Computed values

Calculations on orthorhombic TiCoNi2 [Ama2] with r2SCAN yield a net magnetization of 0.24 μ_B/atom.
Calculations on tetragonal LuMg2 [I4/mmm] with r2SCAN yield a net magnetization of 0.00 μ_B/atom.
Calculations on AlB2-type ZrB2 with PBE yield a net magnetization of 0.00 μ_B/atom.
Calculations on trigonal Pt2AgSn2 [P-3m1] with r2SCAN yield a net magnetization of 0.00 μ_B/atom.